Pb4F7I (space group Cmcm), neutral Pb vacancy (11-fold site), 24-atom cell, from the pure elements; DFT (PBEsol) (remark: doubtful: the cell's symmetry or starting geometry may have kept it from a lower structure); formation enthalpy: 5.33 eV
ordered Zr0.5Ti0.5Te2 (space group P2/m, #10), neutral vacancy on the tellurium sublattice (VTe) (next to 2 Ti and 1 Zr), vs. pure elements, 24 atoms/cell; MACE-MPA-0 (machine-learned potential) (remark: doubtful: it includes the strain energy of another functional's geometry); formation enthalpy: 1.65 eV
La8As3PS4 (space group R-3m, #166), neutral arsenic-on-sulfur antisite (AsS) (site 2 of 2), vs. pure elements, 32 atoms/cell; PET-OMat-S (machine-learned potential); formation enthalpy: 1.18 eV
Co-Pt-Ni compound Co2PtNi (space group P4/mmm, #123), neutral nitrogen interstitial (N_i), vs. pure elements, 32 atoms/cell; MACE-MPA-0 (machine-learned potential); formation enthalpy: 0.41 eV